Calculated properties

compound, symmetry, method, max. EO coefficient rij [pm/V], maximum n³r [pm/V], highest n³r normalized by the relative permittivity in the field direction [pm/V]
MgZn2WO6, R3, r²SCAN, 13.9, 136, 3.87
Mg2InTaN4, I-42m, r²SCAN, 1.80, 21.3, 2.13